First-principles data

| formula | symmetry | case | method | remark | near-Fermi-level density of states (DOS, window half-width ≈ 0.4 eV) [states/eV per atom] |
|---|---|---|---|---|---|
| Ga4InRhY | P4/mmm | neutral Y vacancy (VY), cell size N_atoms = 28 | DFT (PBEsol) | - | 0.341 |
| Ru3CoNi2Al6 | Amm2 | - | DFT-LDA | doubtful | 0.468 |
| InTa3 | P4/mmm | - | DFT-LDA | - | 0.599 |
| Ta3WCu4Al4 | Cm | Zr substituting for Ta (next to 5 Al, 7 Cu, 3 Ta and 1 W), 11.1% Zr | optB88-vdW | doubtful: the average over energy may be far from the value at the Fermi level itself, and can even change the other way | 0.477 |
| AuNiPdSn2 | P3m1 | substitutional Pb on the Sn site (PbSn) (next to 3 Ni and 3 Pd), 1/12 substitution | DFT (PBEsol) | - | 0.383 |
| HfNi2Si2 | I4/mmm | substitutional As on the Si site (AsSi), 1/18 substitution | r2SCAN+rVV10 | - | 0.491 |
| GeNiSn2Sr | I4mm | - | BEEF-vdW | - | 0.332 |
| Ba3Sb3Sr2 | P6_3/mcm | neutral Sb vacancy (VSb), cell size N_atoms = 32 | DFT (PBEsol) | - | 0.599 |
| BPt3 | P6_322 | substitutional Se on the B site (SeB), 1/6 substitution | WC | - | 0.520 |
| Ba3Bi4O12 | Im-3 | neutral O vacancy (VO), cell size N_atoms = 38 | SG4 | - | 0.092 |
| Mg2Pt9Ru | P4/mmm | substitutional Ir on the Pt site (IrPt) (site 3 of 4), 1/18 substitution | DFT (PBEsol) | - | 0.949 |
| BiSc5Se4 | Immm | - | HSE06 hybrid DFT | - | 0.463 |